SrMgAu2Ga2(10-10) slab (#164), 15.4 Å thick
functional: r2SCAN
mean distance to the closest neighbouring atom: 2.731 Å
slab thickness d between the centres of the outermost atoms: 14.36 Å
shortest nearest-neighbor distance: 2.496 Å

NiCu5(11-20) slab (#164), 5.0 Å thick
functional: HSE06
remark: doubtful
WF: 4.2 eV

Ti4SnBiN2 (#187)
functional: rev-vdW-DF2
density of states within about 0.4 eV of the Fermi energy: 0.610 states/eV per atom

L12 Ni3Sn, substitutional germanium on the tin site (Ge_{Sn}), 1 in every 8 substituted
functional: PBEsol
density of states within about 0.4 eV of the Fermi energy: 0.842 states/eV per atom

SrPdAuSi2(100) slab (#119), 6.5 Å thick
functional: r2SCAN
WF: 3.9 eV

FrK2As (Fm-3m), (110) surface, 8.8 Å film
functional: r2SCAN
remark: doubtful: the gap is so narrow that the bands may be crossed or inverted
theoretical min. direct gap: 0.180 eV

LaAuAgGe2(100) slab (#119), 8.7 Å thick
functional: r2SCAN
surface energy per unit area: 1.2 J/m²

Co4PdNi(110) slab (#38), 5.4 Å thick
functional: PET-OMat-S (machine-learned potential)
surface energy per unit area: 2.3 J/m²